DFT results

Compound & Symmetry & Case & Functional & Remark & Result \\
\hline
YLiFr₂At₆ & Fm3̄m & - & r²SCAN & - & unit-cell parameter a 12.40 Å \\
In₄CdSb₄Se & Cm & - & PBEsol & doubtful: the k-mesh, or the interpolation on it, may be too coarse & unit-cell parameter a 7.874 Å; lattice constant b 4.605 Å \\
PtMn₂Cr & P4/mmm & - & r²SCAN & doubtful: the cell may not be fully relaxed & unit-cell parameter a 3.948 Å; cell parameter along the c axis 3.691 Å \\
Sn₄ZrS₇Se₃ & P3m1 & - & r²SCAN+D3(BJ) & - & unit-cell parameter a 3.706 Å; cell parameter along the c axis 30.06 Å \\
ScRbGeBr₆ & P312 & - & PBEsol & - & unit-cell parameter a 7.005 Å; cell parameter along the c axis 7.555 Å; crystallographic density D_x 3.530 g/cc; average nearest-neighbor distance 2.738 Å; shortest nearest-neighbor distance 2.637 Å \\
GaNiHf & P6̄2m & lithium replacing gallium, 1 of 9 replaced & r²SCAN & - & unit-cell parameter a 6.832 Å; cell parameter along the c axis 3.372 Å; average of the 4 shortest interatomic distances from the doping site 2.585 Å; per-atom volume change ΔV/V_0 0.005 % \\
Ba3CaGe2O8 & P-3m1 & Se substituting for O (2-fold site), 1 in 16 & HSE06 & - & unit-cell parameter a 5.924 Å; cell parameter along the c axis 7.848 Å; average distance from the impurity site to its closest neighbour 2.265 Å; per-atom volume change ΔV/V_0 5.583 % \\
Ni₉Ti₂Zr & C2/m & magnesium replacing titanium, 1 of 6 replaced & r²SCAN & - & unit-cell parameter a 8.902 Å; lattice constant b 5.137 Å; cell parameter along the c axis 6.920 Å; average of the 12 shortest interatomic distances from the doping site 2.608 Å; per-atom volume change ΔV/V_0 0.337 % \\
HgRb₂O₂ & I4/mmm & selenium replacing oxygen, 1 of 18 replaced & r²SCAN & - & unit-cell parameter a 4.193 Å; cell parameter along the c axis 14.39 Å; average distance from the impurity site to its closest neighbour 2.368 Å; per-atom volume change ΔV/V_0 3.862 % \\
BeCu2SnS4 & C2 & - & r²SCAN & - & unit-cell parameter a 7.506 Å; lattice constant b 10.44 Å; cell parameter along the c axis 5.306 Å; crystallographic density D_x 4.329 g/cc; average nearest-neighbor distance 2.208 Å; average distance from Sn to its 4 nearest neighbors 2.428 Å \\
Ba2CaSeO6 & Fm-3m & La substituting for Ca, 1 in 4 & r²SCAN & - & unit-cell parameter a 8.295 Å; average of the 6 shortest interatomic distances from the doping site 2.326 Å; per-atom volume change ΔV/V_0 3.407 % \\
InB₂P₂As & P3m1 & germanium replacing arsenic, 1 of 4 replaced & r²SCAN & - & unit-cell parameter a 3.520 Å; cell parameter along the c axis 9.153 Å; average of the 4 shortest interatomic distances from the doping site 2.123 Å; per-atom volume change ΔV/V_0 -0.983 % \\
Zn₂CuBa & R3̄m & - & r²SCAN & - & unit-cell parameter a 4.297 Å; cell parameter along the c axis 17.58 Å \\
K3Ni2F7 & I4/mmm & Sr substituting for K (9-fold site), 1 in 6 & r²SCAN & not the ground state & unit-cell parameter a 4.058 Å; cell parameter along the c axis 20.76 Å; average of the 9 shortest interatomic distances from the doping site 2.674 Å; per-atom volume change ΔV/V_0 1.338 % \\
SnGa₂Co₂ & P3̄m1 & silicon replacing gallium, doped with 25% silicon & r²SCAN & - & unit-cell parameter a 4.175 Å; cell parameter along the c axis 4.801 Å; average of the 11 shortest interatomic distances from the doping site 2.688 Å; per-atom volume change ΔV/V_0 -1.884 % \\
Sn2Sb2STe4 & P-3m1 & Hg substituting for Sb, 1 in 8 & r²SCAN+rVV10 & - & unit-cell parameter a 4.276 Å; cell parameter along the c axis 17.27 Å; per-atom volume change ΔV/V_0 -0.783 % \\
Ga₄N₃As & Pm & phosphorus replacing arsenic, 1 of 4 replaced & r²SCAN & - & unit-cell parameter a 5.518 Å; lattice constant b 3.368 Å; cell parameter along the c axis 5.881 Å; average of the 4 shortest interatomic distances from the doping site 2.247 Å; per-atom volume change ΔV/V_0 -0.855 % \\
CsHS₂O₇ & P1̄ & phosphorus replacing oxygen (site 7 of 7), 1 of 28 replaced & HSE06 & - & unit-cell parameter a 5.646 Å; lattice constant b 8.501 Å; cell parameter along the c axis 9.096 Å; average of the 2 shortest interatomic distances from the doping site 2.165 Å; per-atom volume change ΔV/V_0 4.835 % \\
Hg₃SSe₂ & Cm & cadmium replacing mercury (next to 1 S and 3 Se), 1 of 18 replaced & r²SCAN & - & unit-cell parameter a 7.455 Å; lattice constant b 12.93 Å; cell parameter along the c axis 7.055 Å; average of the 4 shortest interatomic distances from the doping site 2.633 Å; per-atom volume change ΔV/V_0 -0.118 % \\
PtSn₃S₈ & R3̄m & - & HSE06+D3 & - & unit-cell parameter a 7.222 Å; cell parameter along the c axis 18.13 Å; crystallographic density D_x 4.914 g/cc; average nearest-neighbor distance 2.454 Å; avg. interlayer spacing 6.043 Å \\
La8PtAs3Te4 & R-3m & Br substituting for Te (site 1 of 2), 1 in 8 & r²SCAN & - & unit-cell parameter a 8.883 Å; cell parameter along the c axis 22.34 Å; average of the 6 shortest interatomic distances from the doping site 3.378 Å; per-atom volume change ΔV/V_0 -0.161 % \\
ordered InP₀.₆As₀.₂Sb₀.₂ & Cm & - & r²SCAN & - & unit-cell parameter a 14.23 Å; lattice constant b 4.296 Å; cell parameter along the c axis 10.53 Å \\
MgRbSb & P4/nmm & - & HSE06 & - & unit-cell parameter a 4.887 Å; cell parameter along the c axis 8.584 Å; crystallographic density D_x 3.750 g/cc; average nearest-neighbor distance 3.196 Å; shortest nearest-neighbor distance 2.931 Å \\
Pd₂Ge₃ & Pnma & - & r²SCAN & - & unit-cell parameter a 16.79 Å; lattice constant b 3.236 Å; cell parameter along the c axis 6.340 Å \\
Cu₃PdLa₂As₄ & C222 & gold replacing copper (4-fold site), 1 of 9 replaced & r²SCAN & doubtful: the k-mesh, or the interpolation on it, may be too coarse & unit-cell parameter a 6.180 Å; lattice constant b 6.226 Å \\
MgZrTa2O8 & P2 & N substituting for O (site 2 of 4), 1 in 16 & HSE06 & - & unit-cell parameter a 4.802 Å; lattice constant b 5.724 Å; cell parameter along the c axis 5.116 Å; average of the 3 shortest interatomic distances from the doping site 2.112 Å; per-atom volume change ΔV/V_0 0.993 % \\
Ir₂RhTe₆ & C2/m & bismuth replacing tellurium (next to 3 Ir), doped with 4.17% bismuth & r²SCAN & - & unit-cell parameter a 20.05 Å; lattice constant b 4.035 Å; cell parameter along the c axis 5.410 Å; average of the 3 shortest interatomic distances from the doping site 2.802 Å; per-atom volume change ΔV/V_0 0.298 % \\
Co₃MoSi₅ & P3m1 & - & r²SCAN & - & unit-cell parameter a 3.772 Å; cell parameter along the c axis 9.540 Å; crystallographic density D_x 5.836 g/cc; average nearest-neighbor distance 2.301 Å; shortest nearest-neighbor distance 2.277 Å \\
ZnRuTi₂ & P4/mmm & - & r²SCAN & - & unit-cell parameter a 3.086 Å; cell parameter along the c axis 6.225 Å \\
Co₇Ge₄ & P6̄m2 & platinum replacing cobalt (site 1 of 4), 1 of 21 replaced & PBEsol & - & unit-cell parameter a 3.949 Å; cell parameter along the c axis 9.785 Å; average of the 11 shortest interatomic distances from the doping site 2.571 Å; per-atom volume change ΔV/V_0 1.884 % \\
Pd₃VTi₄ & P4/mmm & - & PBEsol & - & unit-cell parameter a 2.873 Å; cell parameter along the c axis 14.51 Å \\
NbRb₂F₆ & P3̄m1 & chlorine replacing fluorine, 1 of 18 replaced & r²SCAN & - & unit-cell parameter a 6.183 Å; cell parameter along the c axis 4.793 Å; average distance from the impurity site to its closest neighbour 2.437 Å; per-atom volume change ΔV/V_0 6.040 % \\